DFT results

formula & case & theory & remark & nuclear quadrupole coupling constant C_Q of ⁶⁷Zn [MHz] \\
\hline
InGaZnO$_4$ quenched into the amorphous state at 3 K ps⁻¹ & Zn atom (bonded to 4 O; 3.72 Å from the defect) at an O vacancy (charge 0; the missing O was bonded to 2 Ga and 2 Zn; nearest metals Ga at 1.5 Å, Zn at 1.8 Å, Zn at 1.9 Å, Ga at 2.4 Å and Zn at 3.5 Å) & HSE06 on r2SCAN geometries & such values missed their lab check; a learned potential made the glass & 15.0 \\